First-principles data

Crystal	Symmetry	Functional	Density [g/cm³]	Energy above competing phases [meV/atom]	Cohesive energy [eV/atom]
tetragonal Tl2CuMnFeS4	P4222	r2SCAN+rVV10	6.16	-8	3.91